Calculated properties

We ran HISS on the point defect V_Zn in sphalerite (ZnS) (total spin moment of 1 μB in the +1 charge state and 0 μB in the 0 charge state) (remark: this method missed its lab check) and found that its (+1/0) thermodynamic transition level above the valence band edge is 0.42 eV and its (+1/0) thermodynamic transition level below the conduction band edge is 3.50 eV.
We ran G₀W₀@r2SCAN + r2SCAN relaxation energies on interstitial Ta in ZrSiO4 [I41/amd] (remark: a lower state may be missing; spin-orbit coupling matters here, and is left out; less sure for a partly filled d or f shell; the carriers may be the host's own; a charge may not be stable; the host's gap may be too narrow; not converged with the cell's size; not checked against measurements) and found that its (-2/-3) thermodynamic transition level above the valence band edge is 6.40 eV.
We ran DD-r2SCAN on the (V_B + As_B) complex in zincblende BAs (lowest-energy configuration for each charge state) (remark: the spin is unsure; not checked against measurements) and found that its (+1/0) thermodynamic transition level above the valence band edge is 0.31 eV, its pressure derivative of the (+1/0) level position above the valence-band maximum is -9 meV/GPa and its pressure coefficient of the depth of the (+1/0) charge transition level below the conduction band edge is 2 meV/GPa.
When the point defect H_P in cubic ordered Ga0.75Al0.25P [P-43m] (ordered alloy) is calculated with DD-RSH-CAM (remark: a charge may not be stable), the (0/-1) thermodynamic transition level above the valence band edge is 1.86 eV, the (0/-1) thermodynamic transition level below the conduction band edge is 0.51 eV, the (-1/-2) thermodynamic transition level above the valence band edge is 1.91 eV and the (-1/-2) thermodynamic transition level below the conduction band edge is 0.46 eV.
When N on O's site next to O on N's site in Si2N2O [Cmc21] (in its lowest form at each charge) is calculated with DFT (r2SCAN) (remark: its two charges lie on unlike sites or axes; not checked against measurements), the (+1/0) thermodynamic transition level above the valence band edge is 0.53 eV, the pressure derivative of the (+1/0) level position above the valence-band maximum is 9 meV/GPa and the pressure coefficient of the depth of the (+1/0) charge transition level below the conduction band edge is 58 meV/GPa.
We ran DD-r2SCAN on W on Hf's site next to interstitial H in HfZrO4 [Pc] (net spin 0 μB at charge +3 and 1 μB at charge +2) (remark: the pair isn't bound at some charges) and found that its (+3/+2) thermodynamic transition level above the valence band edge is 3.18 eV and its (+3/+2) thermodynamic transition level below the conduction band edge is 3.15 eV.
When the point defect V_O in rutile GeO2 [P42/mnm] (total spin moment of 0 μB in the +2 charge state and 1 μB in the +1 charge state) is calculated with HISS (remark: one charge is never the lowest (negative U); this method missed its lab check), the (+2/+1) thermodynamic transition level above the valence band edge is 3.63 eV and the (+2/+1) thermodynamic transition level below the conduction band edge is 1.41 eV.
We ran r2SCAN+rVV10 with HSE06 band edges on the point defect P_i in cristobalite-like GeSe2 [I-42d] (remark: a lower state may be missing; the guest may have taken a host atom's site; a charge may not be stable; an unsure finite-size correction) and found that its (+3/+1) thermodynamic transition level above the valence band edge is 0.10 eV and its (+3/+1) thermodynamic transition level below the conduction band edge is 2.28 eV.
We ran DFT (r2SCAN) on the point defect Mn_In in bixbyite In2O3 [Ia-3] (indium site having 6 oxygen neighbours, mean distance 2.19 Å, excess of spin-up over spin-down worth 3 μB at charge +1 and 4 μB at charge 0, charge +1 relaxed to a metastable form) (remark: this method missed its lab check) and found that its (+1/0) thermodynamic transition level above the valence band edge is 1.43 eV and its (+1/0) thermodynamic transition level below the conduction band edge is 0.24 eV.
We ran HSE06 + a hydrogenic model with r2SCAN's band mass on interstitial K in zinc-blende CdS [F-43m] (remark: a lower state may be missing; this method missed its lab check) and found that its (+1/0) thermodynamic transition level above the valence band edge is 2.08 eV and its (+1/0) thermodynamic transition level below the conduction band edge is 0.03 eV.
When Cu on Ga's site next to interstitial Li in zinc-blende GaAs [F-43m] (in its lowest form at each charge) is calculated with DFT (r2SCAN), the (0/-1) thermodynamic transition level above the valence band edge is 0.11 eV, the pressure derivative of the (0/-1) level position above the valence-band maximum is -1 meV/GPa and the pressure coefficient of the depth of the (0/-1) charge transition level below the conduction band edge is 111 meV/GPa.
When a vacancy of Sn in rutile SnO2 [P42/mnm] (net spin 1 μB at charge -3 and 0 μB at charge -4) is calculated with hybrid DFT (HSE06) (remark: an unsure charge correction), the (-3/-4) thermodynamic transition level above the valence band edge is 2.44 eV and the (-3/-4) thermodynamic transition level below the conduction band edge is 0.42 eV.
When interstitial Ag in Ta3N5 [Cmcm] is calculated with DD-RSH-CAM (remark: a lower state may be missing; less sure for a partly filled d or f shell; a charge may not be stable; this method missed its lab check), the (+3/+1) thermodynamic transition level above the valence band edge is 0.03 eV and the (+3/+1) thermodynamic transition level below the conduction band edge is 2.28 eV.
We ran DFT (r2SCAN) on Mg on Si's site next to S on O's site in α-quartz SiO2 [P3221] (in its lowest form at each charge) (remark: not checked against measurements) and found that its (-1/-2) thermodynamic transition level above the valence band edge is 3.60 eV, its pressure derivative of the (-1/-2) level position above the valence-band maximum is 65 meV/GPa and its pressure coefficient of the depth of the (-1/-2) charge transition level below the conduction band edge is 28 meV/GPa.
We ran DD-RSH-CAM on the point defect W_La in cubic La2O3 [Ia-3] (Wyckoff 24d, CN = 6 (O), d_avg = 2.45 Å) (remark: spin-orbit coupling matters here, and is left out; less sure for a partly filled d or f shell; r2SCAN misplaces the host's 4f levels; the host's gap may be too wide) and found that its (0/-1) thermodynamic transition level above the valence band edge is 5.28 eV, its (0/-1) thermodynamic transition level below the conduction band edge is 0.94 eV, its (-1/-2) thermodynamic transition level above the valence band edge is 5.67 eV and its (-1/-2) thermodynamic transition level below the conduction band edge is 0.55 eV.
When the point defect Fe_i in ζ-Nb2O5 is calculated with DD-RSH-CAM (remark: a lower state may be missing; less sure for a partly filled d or f shell; this method missed its lab check), the (+3/+2) thermodynamic transition level above the valence band edge is 3.64 eV and the (+3/+2) thermodynamic transition level below the conduction band edge is 1.17 eV.